## Sc2Pd3Al in #164, (10-10) slab, 7.8 Å thin film
PBEsol results
work function φ: 3.86 eV

## WNi3Zn2 in P4/mmm
r2SCAN+rVV10 results
volume per atom: 11.9 Å³ per atom

## ordered W1.5Mo1.5Al in #25, point defect Mn_W (site 1 of 2), 1 in every 12 substituted
PBEsol results
density of states N(E) averaged over approximately EF ± 0.4 eV: 0.456 states/eV per atom

## RbSr2BiO5 in Immm
r2SCAN results
conduction-band effective mass: 0.57 m_0

## Ba2TiMnSe6 in P-3m1
PBEsol results
remark: not the ground state
density of states N(E) averaged over approximately EF ± 0.2 eV: 0.344 states/eV per atom
spin polarisation in the vicinity of the Fermi level: -7.12 %
elastic constant C11: 72.58 GPa
elastic constant C12: 35.43 GPa
elastic constant C13: 23.62 GPa
elastic constant C33: 88.41 GPa

## AuZnGe in #216
PBEsol results
elastic constant C44: 22.06 GPa
Poisson's ratio (Hill): 0.430
longitudinal wave speed cL in a polycrystal: 3.443 km/s
aggregate shear-wave velocity VS: 1.208 km/s
θD from the mean sound velocity: 154.6 K

## Y2Ir4GaGe3 in #115, point defect Ga_Y×, 30-site supercell
PBEsol results
density of states N(E) averaged over approximately EF ± 0.4 eV: 0.436 states/eV per atom

## Ag2TeSe4 in Pbam
r2SCAN+rVV10 results
density of states N(E) averaged over approximately EF ± 0.4 eV: 0.408 states/eV per atom